| compound | space group | system | measured | method | remark | work function [eV] |
|---|---|---|---|---|---|---|
| Au2CuSr (10-10) surface | R-3m, No. 166 | 7.7 Å film | - | TASK | - | 2.84 |
| AgCuGe2La (100) surface | I-4m2, No. 119 | 8.5 Å film | - | DFT (r2SCAN) | - | 3.58 |
| MgGa2Al2 | I4/mmm | (100) surface, 4.1 Å film | - | HISS | - | 4.13 |
| Al4AuPdY2 (010) surface | Amm2, No. 38 | 6.5 Å film | - | hybrid DFT (HSE06) | - | 4.07 |
| Ni2AgAl3 | P4/mmm | (110) surface, 8.1 Å film | - | hybrid DFT (HSE06) | - | 4.66 |
| CuPd2Ta (110) surface | P4/mmm, No. 123 | 10.0 Å film | - | rMS-RPBEl | - | 4.31 |
| Zr3GaN | Cmcm | (110) surface, 9.7 Å film | - | DFT (r2SCAN) | - | 3.29 |
| In5Nb2 (100) surface | P4/mbm, No. 127 | 15.0 Å film | - | r²SCAN+D3(BJ) | - | 4.13 |
| mu-Fe7Ta6 (10-11) surface | - | 12.3 Å film | - | DFT (PBEsol) | - | 4.29 |
| AgInSn (11-20) surface | R3m, No. 160 | 8.4 Å film | - | DFT (r2SCAN) | - | 4.14 |
| SnGe7C2 | I-4m2 | (100) surface, 3.7 Å film | - | DFT (PBEsol) | doubtful | 4.17 |
| NiRuW2 | - | (100) film, about 8 Å thick ({110} on the underlying tetragonal axes), with Co for the outermost Ni | - | hybrid DFT (HSE06) | - | 4.68 |
| Rh5Zn4Si | P4/mmm | (101) surface, 5.8 Å film | - | N12 | - | 4.03 |
| Zr2TiSe6 | P-31m | sheet, 2 layers | - | vdW-DF3-opt2 | - | 5.55 |
| FeMnTi2 (110) surface | P4/mmm, No. 123 | 4.1 Å film | - | DFT (PBEsol) | - | 4.27 |
| NiSi | Pmmn | (001) surface, 9.4 Å film | NiSi (Pnma): work function = 4.82 eV | DFT (r2SCAN) | - | 4.61 |